Q: What does PBEsol give for a (010) slab of orthorhombic ZnGeN2 (16.0 Å thick film)?
A: The surface energy σ is 1.8 J/m^2.

Q: What does PET-MAD-S 1.6 (machine-learned potential) give for a (110) slab of tetragonal TiHf2C3 (space group I4/mmm, no. 139) (4.5 Å thick film)?
A: The surface energy σ is 1.9 J/m^2.

Task: estimate the LDA result for a (11-20) slab of hexagonal MoN (space group P63/mmc, no. 194) (5.6 Å thick film).
Answer: surface energy σ 2.8 J/m^2

Task: estimate the PBE result for a (110) slab of orthorhombic AlB2P3 (space group Cmc21, no. 36) (15.5 Å thick film).
Answer: surface energy σ 1.1 J/m^2

Task: estimate the LDA result for a (110) slab of tetragonal ordered Sc0.5In0.25Ga0.25N (space group P4/mmm, no. 123) (4.5 Å thick film) (remark: doubtful: it includes the strain energy of another functional's geometry).
Answer: surface energy σ 1.2 J/m^2

Task: estimate the PBEsol result for a (100) slab of orthorhombic Ag2S (space group Cmcm, no. 63) (4.7 Å thick film).
Answer: surface energy σ 0.3 J/m^2

Q: What does r²SCAN give for a (11-20) slab of CuPt-ordered GaP0.5As0.5 (5.9 Å thick film)?
A: The surface energy σ is 0.8 J/m^2.

Q: What does LDA give for the (010) surface of La2YScO6 (space group Cm) (7.5 Å film)?
A: The surface energy σ is 1.0 J/m^2.